Calculated properties

r2SCAN+rVV10 run on lone Zr atom on a substrate-free pristine 1T-ZrS2 single layer, at the relaxed adatom position (remark: this method missed its lab check) finished: perpendicular distance from the mid-plane of the sheet = 2.47 angstrom